DFT (PBEsol) gives orthorhombic CoRh (space group Pnma, #62) a density of states within about 0.2 eV of the Fermi energy of 1.517 states/eV per atom, a spin polarisation in the vicinity of the Fermi level of 17.52 %, an isotropic shear modulus μ (Hill approximation) of 111.7 GPa, a Hill Young's modulus E_H of 289.5 GPa, a highest spin magnetic moment among all atomic sites of 1.657 μ_B and a ν_VRH of 0.296.
r2SCAN meta-GGA gives cubic BCeIr3 (space group Pm-3m, #221) (-1.6% biaxial strain in the (001) plane) a density of states within about 0.2 eV of the Fermi energy of 1.077 states/eV per atom, a spin polarisation in the vicinity of the Fermi level of 74.26 % and a highest spin magnetic moment among all atomic sites of 0.381 μ_B.
DFT-LDA gives tetragonal Au4W (space group I4/m, #87) (-2% uniaxial strain along [100]) (remark: doubtful: the average over energy may be far from the value at the Fermi level itself, and can even change the other way) a density of states within about 0.2 eV of the Fermi energy of 0.959 states/eV per atom.
DFT (PBEsol) gives rhombohedral InNTi2 (space group R3m, #160) a density of states within about 0.2 eV of the Fermi energy of 0.583 states/eV per atom and a ⟨v_F⟩ of 2.581 10⁵ m/s.
r2SCAN+D3(BJ) gives cubic AsS (arsenic(II) sulfide) (space group Fm-3m, #225) a density of states within about 0.2 eV of the Fermi energy of 0.589 states/eV per atom, a ⟨v_F⟩ of 12.10 10⁵ m/s and an energy relative to the C2/c phase of 411.5 meV/atom.
r2SCAN meta-GGA gives tetragonal Co4Ir3Pt (space group P4mm, #99) a density of states within about 0.2 eV of the Fermi energy of 1.125 states/eV per atom, a spin polarisation in the vicinity of the Fermi level of -21.74 % and a highest spin magnetic moment among all atomic sites of 2.055 μ_B.
vdW-DF-cx predicts that fluorite-type iron disilicide (+0.5% biaxial strain in the (111) plane) has a density of states within about 0.2 eV of the Fermi energy of 0.878 states/eV per atom, a ⟨v_F⟩ of 4.035 10⁵ m/s, a strain-induced change in total energy of 0.311 meV/atom and a mean in-plane stress σ_∥ (positive = tensile) of 0.607 GPa.
HSE06 hybrid DFT predicts that trigonal In3Pt2 (space group P-3m1, #164) has a density of states within about 0.2 eV of the Fermi energy of 0.186 states/eV per atom, an isotropic shear modulus μ (Hill approximation) of 48.54 GPa, a Hill Young's modulus E_H of 129.2 GPa, a C11 of 178.2 GPa, a C12 of 95.45 GPa and a C13 of 91.45 GPa.
r2SCAN meta-GGA predicts that tetragonal PtW8 (space group I4/mmm, #139) (at 8 GPa) has a density of states within about 0.2 eV of the Fermi energy of 0.727 states/eV per atom.
DFT (PBEsol) predicts that trigonal Cr2Mo4Ta3 (space group P-3m1, #164) (+0.75% uniaxial strain along [1-100]) has a density of states within about 0.2 eV of the Fermi energy of 0.581 states/eV per atom, a strain-induced change in total energy of 0.586 meV/atom and a uniaxial stress σ (positive in tension) of 1.681 GPa.
MVS predicts that cubic AlPtRhRu (space group F-43m, #216) (on the lattice of RuPtNiAl) (remark: doubtful: the average over energy may be far from the value at the Fermi level itself, and can even change the other way) has a density of states within about 0.2 eV of the Fermi energy of 1.331 states/eV per atom.
r2SCAN meta-GGA gives trigonal C2Pb2Ta3Ti (space group P3m1, #156) a density of states within about 0.2 eV of the Fermi energy of 0.429 states/eV per atom, an isotropic shear modulus μ (Hill approximation) of 73.28 GPa, a Hill Young's modulus E_H of 189.1 GPa, a C11 of 244.3 GPa, a C12 of 86.24 GPa and a C13 of 113.5 GPa.
HSE06 hybrid DFT gives tetragonal Ag3BiSe4 (space group I-42m, #121) (+2.4% biaxial strain in the (001) plane, other dimensions held) a density of states within about 0.2 eV of the Fermi energy of 0.203 states/eV per atom.
mTASK gives hexagonal Co3Ni (space group P-6m2, #187) a density of states within about 0.2 eV of the Fermi energy of 0.665 states/eV per atom, a ⟨v_F⟩ of 4.250 10⁵ m/s, a spin polarisation in the vicinity of the Fermi level of -66.94 % and a highest spin magnetic moment among all atomic sites of 1.916 μ_B.
DFT-LDA predicts that monoclinic Cu5Ni (space group P2/m, #10) has a density of states within about 0.2 eV of the Fermi energy of 0.413 states/eV per atom.
LAK predicts that hexagonal HfMoN2 (space group P-6m2, #187) (at 12 GPa) has a density of states within about 0.2 eV of the Fermi energy of 0.336 states/eV per atom.
DFT-LDA predicts that Ba2CuO3 (space group Immm) (+1.2% biaxial strain in the (001) plane) has a density of states within about 0.2 eV of the Fermi energy of 0.111 states/eV per atom, a strain-induced change in total energy of 2.147 meV/atom and a mean in-plane stress σ_∥ (positive = tensile) of 2.013 GPa.
DFT-LDA gives HfTi4N5 (space group Immm) a density of states within about 0.2 eV of the Fermi energy of 0.412 states/eV per atom.
rSCAN gives cubic CSiY3 (space group Pm-3m, #221) a density of states within about 0.2 eV of the Fermi energy of 0.418 states/eV per atom.
DFT-LDA gives orthorhombic AgAu4PbSn2 (space group Pmm2, #25) a density of states within about 0.2 eV of the Fermi energy of 0.339 states/eV per atom.
GW (G0W0@PBE) predicts that InSe2 (space group P-3m1) has a density of states within about 0.2 eV of the Fermi energy of 0.569 states/eV per atom and a ⟨v_F⟩ of 6.847 10⁵ m/s.
r2SCAN meta-GGA gives hafnium indium carbide MAX phase a density of states within about 0.2 eV of the Fermi energy of 0.235 states/eV per atom.
DFT-LDA gives hexagonal MnSn2Zr6 (space group P-62m, #189) (at 2 GPa) a density of states within about 0.2 eV of the Fermi energy of 1.113 states/eV per atom.
r2SCAN meta-GGA gives tetragonal CoCuTi (space group P4/nmm, #129) a density of states within about 0.2 eV of the Fermi energy of 0.512 states/eV per atom, a spin polarisation in the vicinity of the Fermi level of -37.00 % and a highest spin magnetic moment among all atomic sites of 1.406 μ_B.
r2SCAN-L predicts that YPdGeSi (space group Cmcm) (on the lattice of YNiGeSi) has a density of states within about 0.2 eV of the Fermi energy of 0.320 states/eV per atom.
HISS gives hexagonal PtSnU (space group P-62m, #189) (+1.5% uniaxial strain along [1-100]) a density of states within about 0.2 eV of the Fermi energy of 0.208 states/eV per atom, a spin polarisation in the vicinity of the Fermi level of 38.87 % and a highest spin magnetic moment among all atomic sites of 2.715 μ_B.
r2SCAN-L predicts that trigonal AsCo2O6 (space group P-31m, #162) has a density of states within about 0.2 eV of the Fermi energy of 0.519 states/eV per atom, a spin polarisation in the vicinity of the Fermi level of -78.58 % and a highest spin magnetic moment among all atomic sites of 0.273 μ_B.
r2SCAN meta-GGA gives Ti2SnN (space group P63/mmc) (+2% biaxial strain in the (0001) plane) a density of states within about 0.2 eV of the Fermi energy of 0.693 states/eV per atom, a strain-induced change in total energy of 8.174 meV/atom and a mean in-plane stress σ_∥ (positive = tensile) of 5.007 GPa.
r2SCAN meta-GGA gives trigonal Bi2P2ScTi3 (space group P3m1, #156) a density of states within about 0.2 eV of the Fermi energy of 0.646 states/eV per atom.
DFT (PBEsol) gives Ba3Ni2O5 (space group Immm) a density of states within about 0.2 eV of the Fermi energy of 0.690 states/eV per atom, a spin polarisation in the vicinity of the Fermi level of -48.85 % and a highest spin magnetic moment among all atomic sites of 0.252 μ_B.
r2SCAN meta-GGA gives orthorhombic Mo3Nb4Ru (space group Pmmm, #47) (+2% biaxial strain in the (001) plane, other dimensions held) a density of states within about 0.2 eV of the Fermi energy of 0.582 states/eV per atom, a strain-induced change in total energy of 19.48 meV/atom and a mean in-plane stress σ_∥ (positive = tensile) of 9.571 GPa.
WC gives monoclinic CrIr2Te4 (space group C2/m, #12) a density of states within about 0.2 eV of the Fermi energy of 0.497 states/eV per atom, a spin polarisation in the vicinity of the Fermi level of 35.57 % and a highest spin magnetic moment among all atomic sites of 3.009 μ_B.